Simulation summary

| crystal | symmetry | system | method | c-axis lattice thermal conductivity at 300 K from the Boltzmann transport equation with r2SCAN [W m-1 K-1] |
|---|---|---|---|---|
| CdSi₇P₂ | I4̄m2 | temperature: 300 | r2SCAN+rVV10 | 9.56 |
| CdZnSe2 | P-4m2 | temperature: 300 | r2SCAN meta-GGA | 6.62 |